Simulation summary

| Crystal | Symmetry | Theory | Remark | Electronic thermal conductivity by Wiedemann Franz at 300 K [W/(m K)] | Bulk over shear modulus | Longitudinal sound speed [km/s] | Transverse sound speed [km/s] | Mean sound speed [km/s] | Debye temperature [K] | Minimum lattice thermal conductivity [W/(m K)] |
|---|---|---|---|---|---|---|---|---|---|---|
| orthorhombic Y2NiP | Amm2, orthorhombic | r2SCAN | metallic, and in good metals electrons carry most of the heat | 12 | 1.70 | 5.53 | 3.18 | 3.53 | 385 | 0.89 |